Computed values

ordered Mg0.5Cd0.25Hg0.25Se0.25Te0.75 in Pm was studied in BLYP+D3, where its atomic volume equals 33.0 Å³/atom.
A neutral native S interstitial in AsS2Sc3 in Immm (30-site supercell, all Δμ = 0 relative to the elemental phases) was studied in rMS-RPBEl (remark: doubtful: it includes the strain energy of another functional's geometry), where its defect formation enthalpy ΔHf equals 2.97 eV.
Within vdW-DF3-opt2, an ultrathin sheet of CSe3Ta3 in R-3 (1L) is found to have a work function of 4.97 eV.
Within rev-vdW-DF2, a sheet of RhSeI in P21/m (2 layers) is found to have an ionization energy of 5.28 eV.
Within GGA-PBEsol, Pt substituting for Bi in Bi2CuO4 in P4/ncc (1 in 8) (remark: not the ground state) is found to have a substitution energy E_sub of 3.50 eV.
ordered LaBiO2I0.5Br1.5 in I4mm was studied in evGW0@r2SCAN, where its theoretical electronic band gap equals 3.43 eV.
Al3Ge4Mo4Si in Imm2 was studied in r2SCAN meta-GGA, where its density of states within about 0.4 eV of the Fermi energy equals 0.490 states/eV per atom and its mixing energy relative to MoAlGe and MoSiGe in the I4mm structure equals -11.19 meV/atom.
Within rev-vdW-DF2, a neutral Zr vacancy (next to 4 S and 2 Se) in a sheet of Zr3S2Se4 (27-atom cell, from the pure elements) (remark: doubtful: it includes the strain energy of another functional's geometry) is found to have a defect formation enthalpy ΔHf of 6.61 eV.
The (100) surface of AgIBr2 in C2/m (3.7 Å film) was studied in SevenNet-0+D3(BJ) (machine-learned potential), where its γ_surf equals 0.18 J/m^2.
Within GGA-PBEsol, a CrMo(110) slab in Pm-3m (10.5 Å thick film) is found to have a γ_surf of 3.23 J/m^2.
An ultrathin sheet of MoS10Ta2W2 in Cm (thickness of 2 layers) was studied in rVV10, where its density of states within about 0.2 eV of the Fermi energy equals 0.276 states/eV per atom.
An As atom occupying a Ge lattice site in CoGe2RuY in I-4m2 (As doping level: 25%) was studied in mBEEF, where its density of states within about 0.4 eV of the Fermi energy equals 0.385 states/eV per atom.